Computed values

[r2SCAN meta-GGA] non-crystalline Al0.4Ta0.31Si0.29O1.96 (remark: a learned potential made the glass): computed band gap (tail states included) = 3.82 eV
[r2SCAN with HSE06's shift] non-crystalline Ge0.5Se0.39Sb0.11 (remark: a learned potential made the glass): refractive index at 1550 nm = 4.162
[r2SCAN with HSE06's shift] non-crystalline Se0.68Ge0.25Sb0.07 (remark: a learned potential made the glass): refractive index at 1550 nm = 2.589
[r2SCAN with HSE06's shift] amorphous Al50Nb50 oxide (remark: a learned potential made the glass): computed Tauc gap = 4.57 eV, refractive index at 633 nm = 1.944
[r2SCAN with HSE06's shift] amorphous Ti51Sr42Ta7 oxide (remark: a learned potential made the glass): computed Tauc gap = 4.53 eV, refractive index at 633 nm = 1.999
[r2SCAN meta-GGA] non-crystalline Ta0.63La0.27Si0.1O2.18 (remark: a learned potential made the glass): dielectric constant κ (static) = 17.4
[r2SCAN meta-GGA] non-crystalline Zr0.54Hf0.38Lu0.08O1.96 (remark: a learned potential made the glass): dielectric constant κ (static) = 21.6
[r2SCAN+rVV10] non-crystalline La0.6Al0.4Ox (remark: a learned potential made the glass): mass density (ρ) = 5.286 g/cm3, elastic modulus (E) = 86.8 GPa, average cation CN = 5.74, avg. bond length = 2.278 Å, formation energy = -3.54 eV/atom
[r2SCAN with HSE06's shift] non-crystalline Bi0.41La0.3W0.19Te0.1O1.84 (remark: a learned potential made the glass): computed Tauc gap = 3.59 eV, refractive index at 633 nm = 2.088
[r2SCAN meta-GGA] non-crystalline Ge0.81Si0.19Ox (remark: a learned potential made the glass): dielectric constant κ (static) = 5.46
[r2SCAN meta-GGA] non-crystalline Hf0.76Ta0.24O2.12 (remark: a learned potential made the glass): dielectric constant κ (static) = 20.4
[r2SCAN meta-GGA] amorphous Hf60Zr33Sr7 oxide (remark: a learned potential made the glass): dielectric constant κ (static) = 20.2
[r2SCAN meta-GGA] non-crystalline Ti0.36Ta0.32La0.18Ba0.14O1.93 (remark: a learned potential made the glass): dielectric constant κ (static) = 20.4
[r2SCAN meta-GGA] non-crystalline Al0.54Si0.38B0.08O1.69 (remark: a learned potential made the glass): dielectric constant κ (static) = 6.30
[r2SCAN with HSE06's shift] non-crystalline Al0.7P0.3O1.8 (remark: a learned potential made the glass): computed Tauc gap = 6.39 eV, refractive index at 633 nm = 1.600
[a learned potential] amorphous As27Te59.9Se13.1: mass density (ρ) = 5.332 g/cm3, number density (ρN) = 30.01 atoms/nm³, mean coordination number (MCN) = 2.456